DFT results

Task: estimate the r2SCAN meta-GGA result for K2LiScI3Br3 (Cm).
Answer: volumetric mass density 3.694 g/cm³, mean nearest-neighbour (NN) spacing 2.887 Å, cell parameter a 10.40 Å, b 11.97 Å, c lattice constant 7.484 Å and interaxial angle β in the conventional cell 133.6 °

Task: estimate the r2SCAN meta-GGA result for PtRhAl2 (I-4m2).
Answer: average volume per atom 14 Å^3/atom

Q: What does rigid-ion Morse (force field) give for GdScO3 (Pnma) (-1% uniaxial strain along [001])?
A: The energy difference ΔE with respect to the unstrained lattice is 0.800 meV atom⁻¹ and the uniaxial stress (tension positive) is -1.984 GPa.

Task: estimate the PET-OMat-S (machine-learned potential) result for Zr5VC6 (P-3m1).
Answer: softest optical mode frequency at q = 0 (negative if unstable) 95.35 cm⁻¹

Task: estimate the r2SCAN meta-GGA result for MnNiPtAl (F-43m) (remark: without LO-TO splitting).
Answer: highest phonon wavenumber at q = 0 (without LO–TO splitting) 287 cm⁻¹

Q: What does r2SCAN meta-GGA give for MgLaNi2Bi2 (P-3m1)?
A: The formation energy from the elements is -0.4 eV atom⁻¹.

Q: What does r2SCAN meta-GGA give for ordered Si0.5Sn0.5 (P6_3mc) (biaxially strained by +2% in the (0001) plane)?
A: The energy difference ΔE with respect to the unstrained lattice is 9.871 meV atom⁻¹ and the average in-plane stress (tensile positive) is 2.803 GPa.

Q: What does HSE06 hybrid DFT give for Y2Pt3Si (R-3m)?
A: The DOS within ~0.2 eV of EF is 0.306 states/eV per atom.

Task: estimate the HSE03 result for Cd2ZnSSe2 (P3m1).
Answer: theoretical lowest direct bandgap 1.550 eV

Q: What does PBEsol+DMFT give for MnPt2Ni9 (P-3m1)?
A: The theoretical band gap is 0.0 eV.

When unstrained Cu (Fm-3m) is measured, the electron–phonon coupling constant is 0.13 (average over Fermi surface).
Q: What does DFT (PBEsol) give for Cu (copper) (applied [001]–[110] shear of +3.6%)?
A: The e-ph coupling constant is 0.121 and the electron mean free path λ (300 K) is 40.72 nm.

Task: estimate the DFT (PBEsol) result for Na2Li2CaP2 (R-3m) (-2.4% uniaxial strain along [1-100]) (remark: doubtful).
Answer: static k value 16